At the r2SCAN on HSE06 geometries level, La on Zr's site in HfZrO4 [Pc] (polar orthorhombic phase, Hf and Zr in alternate (001) planes, charge 0, spin 1/2, about C1 symmetry) (remark: a lower, rearranged state exists) shows a net unpaired spin on all hafnium atoms combined of 0.00 electrons, a net unpaired spin on all lanthanum atoms combined of 0.03 electrons, a net unpaired spin on all oxygen atoms combined of 0.99 electrons and a net unpaired spin on all zirconium atoms combined of -0.02 electrons. At the DD-PBE0 on HSE06 geometries level, a vacancy of O in monoclinic HfO2 [P21/c] (charge +1, spin 1/2, on the O site with 3 Hf at a mean 2.08 Å, about C1 symmetry) shows a net unpaired spin on all hafnium atoms combined of 0.65 electrons and a net unpaired spin on all oxygen atoms combined of 0.35 electrons. At the DD-PBE0 on HSE06 geometries level, the Vac$_\text{O}$ defect in hafnon (hafnium(IV) silicate) (spin-1/2 center with charge -3, near-Cs symmetry) (remark: the state is in doubt) shows a net unpaired spin on all hafnium atoms combined of 0.48 electrons, a net unpaired spin on all oxygen atoms combined of 0.29 electrons and a net unpaired spin on all silicon atoms combined of 0.24 electrons.